Calculated properties

Formula & Symmetry & Theory & Result \\
\hline
Rb3TaO4 & Cm & r2SCAN & atomic volume 24.1 A^3/atom \\
tetragonal RbZn₂SbTe & I4mm & HSE06 with spin-orbit coupling & valley splitting energy at the top of the valence band with the HSE06 hybrid functional 0.000 meV \\